DFT results

crystal & space group & system & theory & result \\
\hline
rock-salt CsCl & - & (001)-plane biaxial strain: +2%, cell clamped out of plane & PBEsol+SOC & ΔE vs. the undeformed cell 3.121 meV atom⁻¹; mean in-plane stress σ$_∥$ (positive = tensile) 0.677 GPa \\
In4PAsSb2 & R3m & - & PET-OMat-S (machine-learned potential) & C$_{44}$ 17.97 GPa; ν (Hill average) 0.294; estimated Vickers hardness (empirical correlation) 3.035 GPa; isotropic aggregate V$_P$ 3.635 km/s; transverse wave speed c$_T$ in a polycrystalline solid 1.964 km/s; Debye temperature derived from elastic moduli 205.1 K \\
CaAl2HfO6 & P4/mmm & - & HSEsol & calculated minimum vertical band gap 4.387 eV \\
tetragonal CrWSe$_6$ & P4/mmm, No. 123 & - & DFT-PBEsol & DOS within ~0.2 eV of E$_F$ 0.995 states/eV per atom; spin polarisation near the Fermi level 39.49 %; largest single-site spin moment (m$_{max}$) 1.968 μB \\
trigonal Zn$_2$MgO$_3$ & P3m1, No. 156 & ε$_{biax}$ = +1.5% in the (0001) plane & DFT-PBE & hole effective mass (harmonic mean over directions) 0.819 m₀; ΔE vs. the undeformed cell 3.423 meV atom⁻¹; mean in-plane stress σ$_∥$ (positive = tensile) 2.921 GPa \\
hexagonal ordered Sn$_{0.25}$Ge$_{0.75}$Br$_2$ & P$\bar{6}$m2, No. 187 & - & HSE06@PBE & calculated bandgap energy 2.3 eV \\
monoclinic Zr$_2$MnLiF$_{11}$ & C2/m, No. 12 & - & PBE+U & magnetization M 0.3 μB per atom \\
hcp Ru & P63/mmc & +2.25% shear strain between [0001] and [1-100] & GFN1-xTB (tight binding) & ΔE vs. the undeformed cell 3.007 meV atom⁻¹; τ 3.020 GPa \\